First-principles data

DD-PBE0 on r²SCAN geometries predicts that amorphous Al3O3N with one added Rh atom (net charge 0, mean of the cells) (remark: not checked against measurements; a learned potential made the glass) has an activation barrier for moving 10 Å from the ground-state site of 2.04 eV.

rev-vdW-DF2//r²SCAN+rVV10 predicts that an initially clean α-Al2O3(1-102) slab in which 0.8 oxygen atoms per nm² have each been exchanged for 2 Cl (1.22 nm² supercell) has a surface-modification-induced change in vacuum level relative to the electrostatic potential at the slab center of 0.80 eV.

DFT-r2SCAN gives a Zn atom (bonded to 4 O; 3.03 Å from the defect) at an O vacancy (charge 0; the missing O was bonded to 2 In and 1 Zn; nearest metals In at 2.0 Å, Zn at 2.3 Å, In at 2.6 Å, Zn at 2.6 Å and In at 3.0 Å) in In-Ga-Zn oxide (amorphous, 2:1:3 metal atomic ratio) (remark: such values missed their lab check; a learned potential made the glass; it may ionize in a larger cell) a ⁶⁷Zn NMR quadrupolar coupling parameter C_Q of 19.4 MHz and an EFG tensor asymmetry of 0.40.

PBEsol on HSE06 geometries predicts that a defect pair of a W-on-Hf substitution and H at an interstitial site (W_Hf–H_i) in monoclinic HfO2 (space group P2_1/c) (spin-1/2 center with charge 0 and roughly C1 symmetry) has a total net spin on hydrogen atoms of 0.00 electrons, a total net spin on hafnium atoms of 0.06 electrons, a total net spin on oxygen atoms of 0.23 electrons and a total net spin on tungsten atoms of 0.71 electrons.

RPBE//rev-vdW-DF2 gives the reaction AlI3* → AlI2* + I* on Al/Ni-terminated NiAl(110) precovered with 3.0 (EtCp) per nm² (supercell area of 1.64 nm²) (remark: the saddle has no imaginary mode on a rigid slab; any barrier to entering the layer is left out) a transition-state energy referenced to the vapor-phase reactant of 1.13 eV.

DFT (LDA) predicts that a Janus MoSSe homobilayer with atomic sequence S-Mo-Se-Se-Mo-S and stacking sequence AbA BcB from bottom to top (under a normal load of 4 GPa, stacking sequence read from the bottom, uppercase = anion) (remark: not checked against measurements) has an Ev vs. top-surface vacuum level of -5.853 eV and an E_CBM w.r.t. the vacuum above the top surface of -4.832 eV.

DD-RSH-CAM gives interstitial Ti in stibnite Sb2S3 (space group Pnma) (remark: a lower state may be missing; less sure for a partly filled d or f shell; this method missed its lab check) a (+3/+4) transition level above the valence band of 0.59 eV and a (+3/+4) transition level below the conduction band of 1.22 eV.

RPBE gives CoAl (space group Pm-3m) (stretched along [100], otherwise unconstrained) (remark: past the first instability in r2SCAN) a tensile Cauchy stress σ at a strain of 57.5% of 39.7 GPa, a tensile Cauchy stress σ at a strain of 60% of 39.8 GPa, a tensile Cauchy stress σ at a strain of 62.5% of 39.7 GPa, a tensile Cauchy stress σ at a strain of 65% of 39.4 GPa and a tensile Cauchy stress σ at a strain of 67.5% of 38.9 GPa.

DFT-HSE06 predicts that the oxygen vacancy with added NH near the interface of amorphous Al2O3 on β-Ga2O3(-201) (1.1 Å into the a-Al2O3 from interface 1) (remark: one site in one model; the glass itself may hold the carrier; the passivant doesn't stay bonded at the defect; includes a wider rearrangement of the stack; this method missed its lab check) has a (+6/+3) charge transition level above the VBM of β-Ga2O3 of 0.69 eV.

r²SCAN+rVV10 predicts that the reaction B-O + HBr → B-Br + H-O of one molecule with one B-O bond in Si28B6P4O75 model of BPSG with three B and two P for every 14 Si (local environment of one typical 1.36 Å bond: 3 O around the attacked B, 1 B and 1 Si around the departing O, with a 137° bond angle at the latter) (remark: this method missed its lab check on reaction energies; the glass is a bond-switching model; the attacked bond doesn't fully break) has an energy of reaction from the separated gas molecule and glass, negative when energetically favored of 0.42 eV.

r²SCAN+rVV10 gives the band of the scissor of NH2 bonded to Si (one mode per cell) at the reacting site before the step N-H* + B2H6 → N-B2H5* + H2 on β-phase Si3N4 (0001) surface with areal densities of 6.0 NH2/nm² and 6.0 NH/nm² (1.5 nm² surface cell) (remark: not checked against measurements) an IR intensity per cell with the field normal to the surface of 30 km/mol.

RPBE on r²SCAN+rVV10 geometries gives one Ag atom on free-standing monolayer 1H-WSe2 with one W vacancy (remark: not checked against measurements; leaving the opening costs more; this method shows no barrier at that structure) a penetration barrier through the sheet from the most stable site of -0.03 eV.

rev-vdW-DF2 gives the band of the antisymmetric C-H stretch of CH2 bonded to C and Zn (mixed with the antisymmetric C-H stretch of CH3 bonded to C; one mode per cell) at the reacting site after the step Hf-O-H* + ZnEt2 → Hf-O-ZnEt* + C2H6 (earlier: HfCl4 binds at O-H and loses Cl as HCl, then H2O replaces the grafted group's Cl with OH, releasing HCl (three times)) on hydroxylated α-cristobalite SiO2(101) (single silanols, 4.9 OH/nm²) (1.6 nm² surface cell) (remark: the product may have lower forms) a mean length of the bonds involved in the stretch of 1.103 Å.

r²SCAN on HSE06 geometries gives a Re-on-Ga substitution (Re_Ga) in InGaZnO4 (space group P2/m) (Ga and Zn ordered in rows, charge +1, spin 3/2, about C1 symmetry, nucleus: Zn with 4 O at 1.95 to 1.98 Å, 3.52 Å from the atom with the most spin) (remark: the isotropic part lacks core polarization) a ⁶⁷Zn isotropic hyperfine interaction A_iso of 12.1 MHz and a b(⁶⁷Zn) (hyperfine convention A∥ = a + 2b) of 0.55 MHz.

RPBE-D3(0) on r²SCAN+rVV10 geometries predicts that one Si atom on free-standing monolayer 1H-WS2 with two S vacancies, one in each face and as close as they can be (remark: r2SCAN+rVV10 missed the one such barrier measured; bonds of the sheet break open; partly strain, at r2SCAN+rVV10's lattice constant) has an Ea for sheet penetration from the landing site of 2.92 eV, an ETS for permeation (relative to the free atom) of -0.61 eV and an energy relative to an adatom on the pristine sheet, at the transition state for passing through of 0.80 eV.

rev-vdW-DF2//r²SCAN+rVV10 gives the etch step *NH2 + *NH → *N + NH3(g) (NH3 forming from NH2 and a neighbouring NH; once the site has reacted with 3 HCl) on bare cubic TaN(100), distorted (1.54 nm² supercell) (remark: not checked against measurements; a better way to the gas may need less; its electronic state is in doubt; other bonds change too; the ideal slab's distortion is peculiar to this cell; the reference surface relaxed to a lower form) a product desorption energy of 1.87 eV.